First-principles data

## RhCoCa3O6 [No. 167], Sb substituting for Rh (SbRh), on 1 of 4 sublattice sites
GGA-PBEsol results
net spin magnetic moment per cell: 14 μB
maximum site-projected spin moment: 2.621 μB

## Ir4Mg [No. 87], (110) surface, t_film = 12.9 Å
LDA results
remark: doubtful: it includes the strain energy of another functional's geometry
surface energy: 3.98 J/m^2

## Zn2IrMgO6 [No. 146], neutral Ir vacancy defect (VIr), 40-site supercell, all Δμ = 0 relative to the elemental phases
r²SCAN results
defect formation enthalpy ΔHf: 8.18 eV

## Pb2MgS2Se [No. 156], Cl substituting for Se (ClSe), on 1 of 4 sublattice sites
HSE06 results
remark: doubtful: it includes the strain energy of another functional's geometry
ΔE_sub: 0.04 eV

## MnLi2TeO6 [No. 5]
OFR2 results
remark: doubtful
effective mass of electrons: 1.13 mₑ

## RuTi3 [No. 71]
r2SCAN+SOC results
density of states within about 0.2 eV of the Fermi energy: 1.006 states/eV per atom
avg. Fermi velocity vF: 2.726 10⁵ m/s

## SnZnNbTi [No. 47], neutral Sn-on-Ti antisite defect (SnTi), supercell size: 32 atoms
r²SCAN results
density of states within about 0.4 eV of the Fermi energy: 0.476 states/eV per atom

## Al6RuFe [No. 31]
HSE06 results
median of the energy distribution of optical transitions: 3.595 eV
formation energy referenced to the P42/mnm phases of FeAl3 and RuAl3: 4.259 meV/atom

## NiCaCN [No. 129], (100) surface, t_film = 6.8 Å
TM results
remark: doubtful: it includes the strain energy of another functional's geometry
surface energy: 1.66 J/m^2

## GaCd2CuS4 [No. 8], (010) surface, t_film = 7.8 Å
HSE06 results
calculated VBM–CBM gap: 2.11 eV

## Cu3NiCo2 [No. 156]
SevenNet-0 (machine-learned potential) results
Hill-averaged shear modulus GH: 44.05 GPa
VRH Young's modulus: 121.1 GPa
stiffness matrix element C11: 246.5 GPa
stiffness matrix element C12: 154.4 GPa
stiffness matrix element C13: 99.79 GPa
stiffness matrix element C33: 254.0 GPa

## Bi3SnIn12 [No. 123], neutral In-on-Bi antisite defect (InBi) (site 2 of 2), supercell size: 32 atoms
LDA results
remark: doubtful
density of states within about 0.4 eV of the Fermi energy: 0.455 states/eV per atom

## Zr4N5, slab cut parallel to the (100) plane, thickness ≈ 11 Å, P substituted for the outermost N
WC results
density of states within about 0.2 eV of the Fermi energy: 0.164 states/eV per atom

## Zn5PdPt4 [No. 123]
PET-MAD-S 1.6 (machine-learned potential) results
remark: without LO-TO splitting
highest-frequency Γ mode without LO–TO splitting: 222 1/cm

## Rh3TbB2 [No. 191], Cl substituting for B (ClB), on 1 of 12 sublattice sites
HSEsol results
density of states within about 0.4 eV of the Fermi energy: 0.278 states/eV per atom
spin polarization P close to the Fermi level: 0.59 %
net spin magnetic moment per cell: 36.78 μB
maximum site-projected spin moment: 6.083 μB

## CuNi3Fe2 [No. 123], (110) surface, t_film = 10.5 Å
GGA-PBEsol results
magnetization M: 1.19 μB/atom